* layered hexagonal Al0.75Sc0.25N (layers constrained to be planar) co-doped with 2.08% Mg on the cation sublattice and 2.08% O on the anion sublattice, fully relaxed Al35Sc12MgN47O supercell, one special quasi-random structure: DFT-r2SCAN (remark: not checked against measurements) cell parameter a 3.401 Å, lattice constant c 4.259 Å
* NbC (Fm-3m, No. 225), slip by 1/2[1-10] on the (111) plane: RPBE on r2SCAN geometries (remark: not checked against measurements) unstable stacking fault energy γ_usf with relaxation only normal to the slip plane 2331 mJ/m²
* polar orthorhombic HfO2 (space group 29) with cation-site Sr at 3.12% and compensating O vacancies on 1.56% of the O sublattice, (001)-oriented film at -1% epitaxial strain, biaxial, one Hf31SrO63 special quasirandom structure, uniform switching in which polar layers become spacers and vice versa: r2SCAN+rVV10 mean anion–cation relative displacement 0.554 Å, effective charge per anion over the polarization reversal path -1.99 e
* amorphous InGaZnO4 of low density (5.53 g/cm³), O atom (neighbours Ga at 1.85 Å (which has 4 O), Zn at 1.93 Å (4 O), In at 2.11 Å (5 O), Zn at 2.41 Å (5 O)), defect-free, quenched sample 2: r2SCAN ΔSCF (remark: not checked against measurements; a learned potential made the glass) O 1s core-level binding energy shift relative to the O average in the defect-free film -0.09 eV
* H/Si(100)-(2×1) with H-Si-Si-H dimers, etch step (*Si)2(*SiH)CH + H(g) → (*Si)2CH2 + *SiH• (H• breaking the C-Si dimer bond, from the C side; C in place of the reacting Si atom), 1.18 nm² slab model: rev-vdW-DF2//r2SCAN+rVV10 (remark: not checked against measurements) ΔE_rxn from isolated reactants to product -2.05 eV
* InP (F-43m) with Sn replacing 1.56% of the In atoms (3.1×10²⁰ cm⁻³), ordered neutral dopants, r2SCAN+rVV10 lattice parameters of the pristine host, spin-orbit coupling neglected: LAK on r2SCAN geometries (remark: not checked against measurements; the sampled k-points may miss some valleys) Fermi energy above the conduction band edge for jellium doping of the pure host to the same electron density 0.728 eV
* BH3_ads on ruthenium (10-15): optB88-vdW//rev-vdW-DF2 (remark: the same calculation in rev-vdW-DF2 missed its lab check on binding energies) harmonic Gibbs free energy of adsorption at 10 Pa and 200 °C -1.54 eV, harmonic Gibbs free energy of adsorption at 10 Pa and 300 °C -1.30 eV, harmonic Gibbs free energy of adsorption at 10 Pa and 400 °C -1.05 eV
* single Cd atom on freestanding pristine monolayer 1H-MoTe2: r2SCAN+rVV10 (remark: not checked against measurements; assumes that the spin changes freely) cross-layer diffusion barrier starting at the landing site 3.10 eV
* Ruddlesden-Popper Sr3Ti2O7 with Ti-site Hf substitution (x = 2/2 per formula unit), lowest arrangement found, stress-free, space group Cc, the ideal Ruddlesden-Popper cell's axes a ≤ b: r2SCAN+rVV10 (remark: not checked against measurements) lattice parameter along the a axis 3.966 Å, unit-cell edge length b 3.966 Å, lattice parameter c 20.775 Å, V per formula unit 163.38 Å3, average cation–anion–cation bond angle between linked octahedra 166.4 deg, maximum absolute deviation of the lattice angles α, β, γ from 90° 0.1 deg
* hydroxylated α-Al2O3(0001), with 15.3 bridging OH per nm², gain peak (mostly the antisymmetric deformation of CH3 bonded to C) in the infrared difference spectrum (after less before, reacting groups only, field normal to the surface, 20 cm-1 line width) of the step O-H* + Hf(MeCp)2Me(OMe) → O-Hf(MeCp)2(OMe)* + CH4, 1.4 nm² cell: r2SCAN+rVV10 (remark: not checked against measurements; the product may have lower forms) increase in infrared intensity per cell (equivalent single line of the same height) 11 km/mol
* gas-phase reaction Al(N(CH3)2)2(MeCp) → Al(MeCp) + CH3N(CH3)N(CH3)CH3: r2SCAN-D4//PBE0-D3(BJ) (remark: not checked against measurements) ΔH_r(T = 298 K) 280.0 kJ/mol
* reaction cyclo[CCCHCHCHCH]* → CCHCHCHCHC* on Si-terminated TiSi(210) (axes b < c < a): rev-vdW-DF2 stretched C–C distance of the dissociating bond in the transition state 1.90 Å, rigid-slab imaginary frequency at the first-order saddle point, given as a positive number 389 cm⁻¹, net atomic Bader charges summed over the adsorbate in the transition state -1.81 e, ZPE correction to E_a,fwd -0.11 eV